L12 Cu<sub>3</sub>Pt by RPBE (remark: not checked against measurements) => ρ₀ × λ, isotropic constant electron mean free path 9.19 ×10⁻¹⁶ Ω m²
transition state for diffusion of H into the Al-terminated γ-TiAl(110) surface, indices of the four-atom cell, 1.5 H atoms/nm², between its most stable site on the surface and that up to 2.15 Å deep by rev-vdW-DF2 => maximum relaxation distance of any host atom 0.13 Å, host strain energy E<sub>strain</sub> 0.15 eV
Ta(NMe2)5 adsorbed on bare C54-TiSi2(001), coverage 0.64 per nm², intact by r2SCAN+rVV10 (remark: the thin slab distorts; the surface is metastable, as it has a lower form; at best metastable, as a reacted form is lower in r2SCAN+rVV10) => shortest C(adsorbate)-Ti(surface) bond length 2.72 Å, shortest H(adsorbate)-Ti(surface) bond length 2.20 Å, maximum change in C–H bond length upon adsorption 0.020 Å, maximum change in Ta–N bond length upon adsorption 0.017 Å, maximum change in C–N bond length upon adsorption -0.013 Å
amorphous HfO<sub>2</sub> with a surface OH density of 6.7 nm⁻², Cl atom (in Cl3Hf; bonded to Hf, and to Hf of the surface) of the adsorbed product of the step O-H* + HfCl4 → O-HfCl3* + HCl, coverage 0.84 per nm² by r2SCAN on r2SCAN+rVV10 geometries (remark: one small patch, and a learned potential made the glass; the product may have lower forms) => ground-state q<sub>Bader</sub>(Cl) -0.68 e, Bader charge of Cl with the core hole (hole charge included) 0.05 e, screening electrons gained by the adsorbate with the core hole (Bader count, which overstates charge transfer) 0.17
ion-pair production in the gas phase (e + TaO<sub>2</sub>F → TaOF⁺ + O⁻ + e) by ωB97M-V//ωB97X-D3(BJ) (remark: not checked against measurements) => thermodynamic threshold energy at 0 K 13.42 eV
amorphous InGaZnO<sub>4</sub> cooled from the melt at 3 K/ps, O atom (bonded to 1 In, 1 Ga and 2 Zn at 1.94 to 2.14 Å), defect-free, quenched sample 8 by r2SCAN (remark: such values missed their lab check; a learned potential made the glass) => C_Q(¹⁷O) 2.34 MHz, asymmetry parameter η of the electric field gradient tensor 0.26
gaseous Hf(NH2)(NMe2), name: amido(dimethylamido)hafnium by binary-encounter-Bethe (BEB) theory on Hartree-Fock orbitals with an ωB97M-V threshold (remark: not checked against measurements; Hartree-Fock's electronic state may differ from DFT's) => maximum total EI cross section 15.9 Å², electron kinetic energy at the ionisation cross-section peak (E<sub>peak</sub>) 67 eV
complexation equilibrium [Cu(H<sub>2</sub>O)<sub>4</sub>]⁺ + C<sub>2</sub>H<sub>2</sub>N<sub>3</sub>⁻ ⇄ [Cu(C<sub>2</sub>H<sub>3</sub>N<sub>3</sub>)(OH)] + 3 H<sub>2</sub>O in water, ligand, in any protonation state: 1,2,4-triazole by ωB97M-V/C-PCM//B3LYP-D4 with no outer waters (remark: the same calculation in ωB97M-V/SMD missed its lab check) => base-10 logarithm of the binding constant K at 25 °C 11.7